- tetragonal La2Pd5Zn2 (#123): r2SCAN meta-GGA ratio of absorption cross-section to particle volume for a small sphere suspended in water at wavelengths of 400 to 700 nm 17 μm²/μm³, ratio of absorption cross-section to particle volume for a small sphere suspended in water at wavelengths of 700 to 1350 nm 6.4 μm²/μm³
- tetragonal Sc2MgPt4Al (#123): r2SCAN meta-GGA ratio of absorption cross-section to particle volume for a small sphere suspended in water at wavelengths of 400 to 700 nm 29 μm²/μm³, ratio of absorption cross-section to particle volume for a small sphere suspended in water at wavelengths of 700 to 1350 nm 2.6 μm²/μm³
- AgZn2GaSe4 (Pm): r2SCAN meta-GGA ratio of absorption cross-section to particle volume for a small sphere suspended in water at wavelengths of 400 to 700 nm 2.9 μm²/μm³, ratio of absorption cross-section to particle volume for a small sphere suspended in water at wavelengths of 700 to 1350 nm 0.86 μm²/μm³
- tetragonal TiRhPdSn (#119): r2SCAN meta-GGA ratio of absorption cross-section to particle volume for a small sphere suspended in water at wavelengths of 400 to 700 nm 10 μm²/μm³, ratio of absorption cross-section to particle volume for a small sphere suspended in water at wavelengths of 700 to 1350 nm 4.4 μm²/μm³
- cubic Sc4IrZn (#216): r2SCAN meta-GGA ratio of absorption cross-section to particle volume for a small sphere suspended in water at wavelengths of 400 to 700 nm 17 μm²/μm³, ratio of absorption cross-section to particle volume for a small sphere suspended in water at wavelengths of 700 to 1350 nm 5.5 μm²/μm³
- rhombohedral Cu3Sn (#166): r2SCAN meta-GGA ratio of absorption cross-section to particle volume for a small sphere suspended in water at wavelengths of 400 to 700 nm 13 μm²/μm³, ratio of absorption cross-section to particle volume for a small sphere suspended in water at wavelengths of 700 to 1350 nm 2.8 μm²/μm³
- orthorhombic HgGeS (#59): r²SCAN+rVV10 ratio of absorption cross-section to particle volume for a small sphere suspended in water at wavelengths of 400 to 700 nm 9.3 μm²/μm³, ratio of absorption cross-section to particle volume for a small sphere suspended in water at wavelengths of 700 to 1350 nm 1.4 μm²/μm³
- tetragonal VIr2Pt (#123): r2SCAN meta-GGA ratio of absorption cross-section to particle volume for a small sphere suspended in water at wavelengths of 400 to 700 nm 6.3 μm²/μm³, ratio of absorption cross-section to particle volume for a small sphere suspended in water at wavelengths of 700 to 1350 nm 3.2 μm²/μm³
- monoclinic ScHf4Ti (#5): r2SCAN meta-GGA ratio of absorption cross-section to particle volume for a small sphere suspended in water at wavelengths of 400 to 700 nm 12 μm²/μm³, ratio of absorption cross-section to particle volume for a small sphere suspended in water at wavelengths of 700 to 1350 nm 4.9 μm²/μm³
- tetragonal SrNi4Si6 (#121): r2SCAN meta-GGA ratio of absorption cross-section to particle volume for a small sphere suspended in water at wavelengths of 400 to 700 nm 11 μm²/μm³, ratio of absorption cross-section to particle volume for a small sphere suspended in water at wavelengths of 700 to 1350 nm 6.4 μm²/μm³
- orthorhombic NbPd2Ge3 (#26): r2SCAN meta-GGA ratio of absorption cross-section to particle volume for a small sphere suspended in water at wavelengths of 400 to 700 nm 12 μm²/μm³, ratio of absorption cross-section to particle volume for a small sphere suspended in water at wavelengths of 700 to 1350 nm 5.0 μm²/μm³
- Y6SiP2Te3 (C2/m): r²SCAN+rVV10 ratio of absorption cross-section to particle volume for a small sphere suspended in water at wavelengths of 400 to 700 nm 12 μm²/μm³, ratio of absorption cross-section to particle volume for a small sphere suspended in water at wavelengths of 700 to 1350 nm 9.9 μm²/μm³
- YCu4Si3 (P4/mmm): r2SCAN meta-GGA ratio of absorption cross-section to particle volume for a small sphere suspended in water at wavelengths of 400 to 700 nm 19 μm²/μm³, ratio of absorption cross-section to particle volume for a small sphere suspended in water at wavelengths of 700 to 1350 nm 7.7 μm²/μm³
- trigonal LaScPd2Si2 (#164): r2SCAN meta-GGA ratio of absorption cross-section to particle volume for a small sphere suspended in water at wavelengths of 400 to 700 nm 16 μm²/μm³, ratio of absorption cross-section to particle volume for a small sphere suspended in water at wavelengths of 700 to 1350 nm 8.3 μm²/μm³
- orthorhombic Ir5In6 (#71): r2SCAN meta-GGA ratio of absorption cross-section to particle volume for a small sphere suspended in water at wavelengths of 400 to 700 nm 19 μm²/μm³, ratio of absorption cross-section to particle volume for a small sphere suspended in water at wavelengths of 700 to 1350 nm 5.2 μm²/μm³
- tetragonal Ca4Pd3Bi8 (#115): r²SCAN+rVV10 ratio of absorption cross-section to particle volume for a small sphere suspended in water at wavelengths of 400 to 700 nm 33 μm²/μm³, ratio of absorption cross-section to particle volume for a small sphere suspended in water at wavelengths of 700 to 1350 nm 3.6 μm²/μm³
- orthorhombic Rb7Au5H2 (#71): r2SCAN meta-GGA ratio of absorption cross-section to particle volume for a small sphere suspended in water at wavelengths of 400 to 700 nm 4.2 μm²/μm³, ratio of absorption cross-section to particle volume for a small sphere suspended in water at wavelengths of 700 to 1350 nm 26 μm²/μm³
- UPb3 (Pm-3m): r2SCAN meta-GGA ratio of absorption cross-section to particle volume for a small sphere suspended in water at wavelengths of 400 to 700 nm 14 μm²/μm³, ratio of absorption cross-section to particle volume for a small sphere suspended in water at wavelengths of 700 to 1350 nm 3.2 μm²/μm³
- Sr3Rh4Zn4 (I-43m): r2SCAN meta-GGA ratio of absorption cross-section to particle volume for a small sphere suspended in water at wavelengths of 400 to 700 nm 22 μm²/μm³, ratio of absorption cross-section to particle volume for a small sphere suspended in water at wavelengths of 700 to 1350 nm 3.4 μm²/μm³
- hexagonal LaZn2 (#194): r2SCAN meta-GGA ratio of absorption cross-section to particle volume for a small sphere suspended in water at wavelengths of 400 to 700 nm 15 μm²/μm³, ratio of absorption cross-section to particle volume for a small sphere suspended in water at wavelengths of 700 to 1350 nm 3.3 μm²/μm³
- La2Fe2I (P63/mmc): r²SCAN+rVV10 ratio of absorption cross-section to particle volume for a small sphere suspended in water at wavelengths of 400 to 700 nm 16 μm²/μm³, ratio of absorption cross-section to particle volume for a small sphere suspended in water at wavelengths of 700 to 1350 nm 4.3 μm²/μm³
- orthorhombic BaPd3Al5 (#63): r2SCAN meta-GGA ratio of absorption cross-section to particle volume for a small sphere suspended in water at wavelengths of 400 to 700 nm 26 μm²/μm³, ratio of absorption cross-section to particle volume for a small sphere suspended in water at wavelengths of 700 to 1350 nm 4.2 μm²/μm³
- tetragonal Cs3Tl2I2Br5 (#139): r²SCAN+rVV10 ratio of absorption cross-section to particle volume for a small sphere suspended in water at wavelengths of 400 to 700 nm 8.3 μm²/μm³, ratio of absorption cross-section to particle volume for a small sphere suspended in water at wavelengths of 700 to 1350 nm 6.4 μm²/μm³
- orthorhombic Ba2CuSn3 (#69): r2SCAN meta-GGA ratio of absorption cross-section to particle volume for a small sphere suspended in water at wavelengths of 400 to 700 nm 14 μm²/μm³, ratio of absorption cross-section to particle volume for a small sphere suspended in water at wavelengths of 700 to 1350 nm 4.4 μm²/μm³